Pt2Cu5Ag (space group I4/mmm) was studied in DFT (r2SCAN), where its density of states N(E) averaged over approximately EF ± 0.4 eV equals 0.378 states/eV per atom and its Γ-point frequency of the computational cell's topmost phonon branch equals 250.6 cm-1. PbMg2CdTeSSe2 (space group P1) was studied in r²SCAN+rVV10 (remark: doubtful: it includes the strain energy of another functional's geometry), where its E_f equals -0.94 eV per atom. Within PET-OMAD-S (machine-learned potential), BaAs (space group C2/m) is found to have an E_f of -1.01 eV per atom. trigonal Li2ZrF6 was studied in r²SCAN-L, where its calculated smallest valence-to-conduction band gap at the same k-point equals 6.902 eV. rhombohedral LaIr (space group No. 166) was studied in DFT-PBEsol, where its atomic volume equals 29.3 Å³ per atom. Ca2La2AlGa3Si4 (space group Cm) was studied in PET-OMAD-S (machine-learned potential), where its isotropic aggregate VS equals 2.990 km s⁻¹ and its θD from elastic constants equals 354.2 K. cubic ZrRu3B (space group No. 221) (cell parameters taken from TaRu3B) was studied in DFT (LDA), where its calculated band-gap energy equals 0.00 eV. trigonal Ca2PbTe3 (space group No. 164) was studied in PET-OMAD-S (machine-learned potential) (remark: without LO-TO splitting), where its ω_max(Γ) equals 214 cm-1. Within DFT-PBEsol, rhombohedral NaLi2BiBr6 (space group No. 148) (+1.5% (0001) biaxial strain) (remark: without LO-TO splitting) is found to have an ω_max(Γ) of 253 cm-1. Pb5SnS6 (space group C2/m) was studied in hybrid DFT (HSE06), where its E_f equals -0.53 eV per atom. Within r²SCAN-L, LiYTe2 (space group R-3m) is found to have an E_f of -1.47 eV per atom. orthorhombic Pb3ZnSe2Te2 (space group No. 38) was studied in PET-OMAD-S (machine-learned potential) (remark: without LO-TO splitting), where its ω_max(Γ) equals 161 cm-1.